Simulation summary

When a C atom (in C2H6In; bonded to 3 H and In, and to Ti of the surface) of reacted InMe3 (split into C2H6In (on Si and Ti) and CH3 (on Si)) on bare C54-TiSi2(001) (coverage 0.64 per nm²) is calculated with r2SCAN ΔSCF on r2SCAN+rVV10 geometries (remark: not checked against measurements; the thin slab distorts; the surface is metastable, as it has a lower form; other products may be lower), the core-level C 1s binding-energy shift (relative to C bonded to 3 H and In in gaseous InMe3, after adding the adsorbate-free surface's work function) is -1.65 eV, the initial-state part of the C 1s shift (relative to C bonded to 3 H and In in gaseous InMe3, after adding the adsorbate-free surface's work function) is 0.86 eV and the final-state (screening) part of the C 1s shift (relative to C bonded to 3 H and In in gaseous InMe3, after adding the adsorbate-free surface's work function) is -2.51 eV.
When the gas-phase dissociative electron attachment e⁻ + AsH2Et → AsH2⁻ + C2H5 is calculated with PBE0-D3(BJ)//ωB97X-D3(BJ) (remark: not checked against measurements), the thermochemical threshold energy at 0 K is 1.34 eV.
When removal of one neutral NH2 fragment from the free Co(NH2)2⁻ ion to leave Co(NH2)⁻ is calculated with ωB97M-V//ωB97X-D3(BJ) (remark: not checked against measurements), the dissociation energy at 0 K is 3.59 eV.
We ran PBEsol on HSE06 geometries on a hydrogen interstitial in zinc-blende SiC (3C polytype, charge 0, spin 1/2, about Cs symmetry, nucleus: C with 4 Si at 1.87 to 1.89 Å, 4.42 Å from the atom with the most spin, mean of 3 alike) (remark: this charge is never the stable one; the cell is far too small for this state) and found that its isotropic ¹³C hyperfine coupling a is 28.9 MHz, its axial ¹³C hyperfine coupling b (A∥ = a + 2b) is 0.24 MHz and its net spin on the atom (in its Voronoi cell) is 0.007 electrons.
We ran DFT (r2SCAN) on a Zn atom (bonded to 4 O at 1.88 to 2.08 Å) in amorphous InGaZnO4 with a low mass density of 4.75 g cm⁻³ (defect-free, quenched sample 7) (remark: such values missed their lab check; a learned potential made the glass) and found that its quadrupole coupling C_Q of ⁶⁷Zn is -25.3 MHz and its field-gradient asymmetry η is 0.26.
When an N vacancy close to the Si3N4/Al0.25Ga0.75N interface for the two polar orientations of Al0.25Ga0.75N (0.8 Å into the Al0.25Ga0.75N from interface 2, the N face, (000-1), of Al0.25Ga0.75N against Si3N4, at a site bonded to 3 Ga + 1 Si) is calculated with hybrid DFT (HSE06) (remark: one site in one model; this method missed its lab check), the transition level above valence band of Al0.25Ga0.75N (+3/+1) is 0.74 eV, the transition level below conduction band of Al0.25Ga0.75N (+3/+1) is 2.98 eV, the transition level above valence band of amorphous Si3N4 (+3/+1) is 0.26 eV, the transition level below conduction band of amorphous Si3N4 (+3/+1) is 4.18 eV, the transition level above valence band of Al0.25Ga0.75N (+1/0) is 2.86 eV and the transition level below conduction band of Al0.25Ga0.75N (+1/0) is 0.86 eV.
When AgBi6S9 [C2/m] (r2SCAN structure, axes b < a < c) is calculated with r2SCAN + SOC (remark: without dispersion, so weakly bound layers or chains may lie too far apart), the product ρλ of resistivity and mean free path (constant mean free path, from the conductivity's mean over directions) is 84.9 ×10⁻¹⁶ Ω m².
When fragmentation of a free GeS molecule into Ge⁺ + S⁻ by inelastic electron scattering is calculated with ωB97M-V//ωB97X-D3(BJ) (remark: not checked against measurements), the thermochemical threshold energy at 0 K is 11.10 eV.